Calculated properties

HISS predicts that a B-for-Si substitution in 3C-SiC (space group F4̄3m, No. 216) (total spin moment of 1 μB in the 0 charge state and 0 μB in the -1 charge state) (remark: from an extrapolated curve; such values missed their lab check) has a structural relaxation energy of the q = 0 state from the atomic positions of the q = -1 state of 1.06 eV and a SHR in charge state 0, from the geometry of charge state -1 of 20.
PBE0-D3(BJ) on r²SCAN+rVV10 geometries predicts that the reaction Se-Se + HF → Se-F + H-Se of one molecule with one Se-Se bond in As₂Se₃ with an amorphous structure (chosen typical bond 2.33 Å, attacked Se 1×Se + 1×As, leaving Se 1×Se + 1×As at 103° to the bond) (remark: the same calculation in r2SCAN+rVV10 missed its lab check on reaction energies; a learned potential made the glass) has a reaction energy ΔE referenced to the isolated molecule and the bare glass, negative if favorable of 1.60 eV.
HSE06 hybrid DFT predicts that interstitial H near the interface of Si3N4 on the polar faces of Al0.25Ga0.75N (5.8 Å into the Al0.25Ga0.75N from interface 2, the N face, (000-1), of Al0.25Ga0.75N against Si3N4, bonded to 1 N at charge +1, bonded to 3 Al at charge -1) (remark: one site in one model; the H stays a proton, with its electrons on the stack's own atoms; this method missed its lab check) has an isotropic hyperfine coupling constant A_iso of the 69Ga nucleus with the most spin density, charge state 0 of 2144.7 MHz.
r2SCAN meta-GGA gives an O atom (bonded to 3 Ga and 1 Zn; 2.98 Å from the defect) at an O vacancy holding two H (charge 0; as two H on metals; the missing O was bonded to 1 Ga and 3 Zn; nearest metals Zn at 1.7 Å, Zn at 2.0 Å, Ga at 2.3 Å, Zn at 2.9 Å and Ga at 3.2 Å) in amorphous In-Ga-Zn oxide (In:Ga:Zn = 1:3:2) (remark: such values missed their lab check; a learned potential made the glass; the sign means little, as η is near 1) a ¹⁷O C_Q of 2.67 MHz and an electric field gradient asymmetry parameter of 0.93.
HSE06 at r²SCAN's lattice predicts that a C-for-N substitution adjacent to the B vacancy in BN (space group F4̄3m, No. 216) (-2 charge state, C_3v configuration) has a ⟨d(C–B)⟩ over 3 B neighbors of the defect C of 1.558 angstrom.
rev-vdW-DF2 predicts that atomic oxygen adsorbed on rhodium (211) with CH₂CHCH₂ preadsorbed at 2.8 per nm² (surface cell area 1.07 nm²) (remark: the layer rearranges into a higher form than its reference, and a lower one may exist) has a total net Bader charge summed over the adsorbate atoms of -0.76 e, a work-function difference between the surface with and without the adsorbate of 0.20 eV and a highest harmonic vibrational frequency of the adsorbate of 535 cm^-1.
harmonic transition-state theory on RPBE//rev-vdW-DF2 gives the reaction of adsorbed H₂O with adsorbed F to give adsorbed HF and adsorbed OH on Mo(321) pre-covered with 10.8 F atoms per nm² (surface cell area 1.11 nm²) a log10 of the forward reaction rate per site in s⁻¹ at unit coverages and 200 °C of 8.4, a log10 of the forward reaction rate per site in s⁻¹ at unit coverages and 300 °C of 8.9, a log10 of the forward reaction rate per site in s⁻¹ at unit coverages and 400 °C of 9.2 and a log10 of the reverse reaction rate per site in s⁻¹ at unit coverages and 300 °C of 7.5.
HSE06 hybrid DFT gives an Al-for-Hf substitution adjacent to a Ti-for-Hf substitution in ferroelectric orthorhombic HfO₂ (charge 0, spin 1/2, about C1 symmetry, nucleus: O with 1 Ti at 1.84 Å and 2 Hf at 2.23 to 2.37 Å, 2.76 Å from the atom with the most spin) (remark: a lower, rearranged state exists; the electron may be partly the host's own) a net p-electron spin within the atom's projector augmented-wave sphere of 0.029 electrons.
harmonic transition-state theory on optB88-vdW//rev-vdW-DF2 gives *CH₃OH → *CH₂OH + *H on C₂H₅*-precovered Ru(0001), 5.9 C₂H₅* nm⁻² (surface cell area 1.02 nm²) (remark: the same calculation in rev-vdW-DF2 missed its lab check on clean surfaces' barriers; the barrier may be too high, as the path starts above the reactants' lowest state) a log10 of the forward rate constant in s⁻¹ at 200 °C of -0.1, a log10 of the forward rate constant in s⁻¹ at 300 °C of 1.9, a log10 of the forward rate constant in s⁻¹ at 400 °C of 3.4, a log10 of the reverse reaction rate per site in s⁻¹ at unit coverages and 300 °C of 6.1 and a log10 of the probability of reaction per impinging gas molecule at 300 °C, provided the layer does not block it of -10.4.
r²SCAN+rVV10 predicts that HfO₂:Mg (Pca2₁, 6.25% cation-site substitution, 3.12% of O sites vacant for charge balance) (lattice-matched to the polar phase's (001) plane under -2% biaxial strain, own minimum-energy orientation, cation disorder from a single Hf₃₀Mg₂O₆₂ SQS) has a cell volume divided by the number of cation sites of 32.86 Å3 and a (σxx + σyy)/2 with z along the plane normal, tensile positive of -2.3 GPa.
HSE06 (partly with r²SCAN force constants) + T-matrix and Boltzmann transport predicts that a Gd-for-Ga substitution in beta-Ga₂O₃ (neutral defect on the octahedrally coordinated Ga site, orientation-averaged) (remark: the same calculation in r2SCAN missed its lab check) has a κL at 300 K with 1 × 10¹⁷ defects/cm³ of 16.2 W/(m K), a phonon heat conductivity for 1 × 10¹⁸ defects per cubic centimetre at 300 K of 16.1 W/(m K), a κ_lat(300 K) at a defect concentration of 1×10¹⁹ cm⁻³ of 15.4 W/(m K), a lattice thermal conductivity at 300 K for a defect concentration of 1 × 10²⁰ cm⁻³ of 12.3 W/(m K) and a κph (T = 300 K, n_def = 1 × 10²¹ cm⁻³) of 6.81 W/(m K).
ωB97M-V/SMD//B3LYP-D4 gives the aqueous Si(GeH₃)₃-GeH₃ + NH₂O⁻ reaction (Si–Ge cleavage, SiGe cluster model) (1 M etchant, 3 more waters treated explicitly, associative channel) (remark: this method missed its lab check; ωB97M-V's barriers for Ge and SiGe are far above those from measured etch rates) a free energy of activation ΔG_act (25 °C, max. rise from reactants or any prior minimum) of 70.8 kJ/mol, a common logarithm of the transition-state theory (TST) rate per bond per second in 1 molar etchant at 25 °C of 0.4 and a per-bond log_10(k_TST/L mol⁻¹ s⁻¹) at 25 °C in the dilute limit of 0.4.